Within r2SCAN, an O atom (bonded to 1 In and 2 Ga; 3.73 Å from the defect) at interstitial H (charge -1; as a hydroxyl; nearest metals Zn at 2.5 Å, In at 2.6 Å, Zn at 2.6 Å, In at 3.0 Å and Zn at 3.0 Å) in underdense amorphous InGaZnO4 of density 4.75 g/cm³ (remark: such values missed their lab check; a learned potential made the glass; it may ionize in a larger cell; metals trap two of the electrons, and in HSE06 such forms are almost never as stable as charge +1) is found to have a ¹⁷O NMR quadrupolar coupling parameter C_Q of 5.96 MHz and an electric field gradient asymmetry parameter of 0.35.